Crystal & Space group & System & Method & Remark & Result \\
\hline
BaMnP$_2$Se$_8$ & P$\bar{3}$ & Si dopant on a P site, 1 in 6 & PBEsol+DMFT & - & largest lasting moment of a d shell in the paramagnet 3.512 μB; largest instantaneous moment of a d shell 3.712 μB \\
(10$\bar{1}$0)-oriented Pt$_3$Cu surface & R$\bar{3}$m & 5.5 Å film & HSE06 & doubtful: it includes the strain energy of another functional's geometry & surface energy 1.97 J/m2 \\
(110)-oriented PtCu$_4$ surface & I4/mmm & 7.7 Å film & r2SCAN & - & work function 4.93 eV \\
Hf$_4$CuS$_8$ & I$\bar{4}$m2 & neutral S vacancy (3-fold site), 26-atom cell & r2SCAN & doubtful: the cell's symmetry or starting geometry may have kept it from a lower structure & mean outward shift of the defect site's first shell of neighbours 0.331 Å; largest shift of a host atom 0.355 Å \\
Ti$_5$SiCN$_3$ & Imm2 & - & BEEF-vdW & doubtful: the cell and its end members may not have kept one structure & energy of mixing from Ti5C2N3 and Ti5Si2N3 in the Immm structure 168.9 meV/atom \\
Nb$_5$VNi$_2$ & P$\bar{4}$m2 & - & SevenNet-0 (machine-learned potential) & - & transverse speed of sound in a polycrystal 2.210 km/s; elastic Debye temperature 295.6 K \\
MgCd2HgTe4 & I-4 & - & HSE06 & - & calculated widest gap near the Fermi level 1.500 eV; calculated gap between filled and empty levels 1.500 eV \\
BaAl$_2$Se$_4$ & Cccm & - & PET-MAD-S 1.6 (machine-learned potential) & - & energy of formation -1.54 eV/atom \\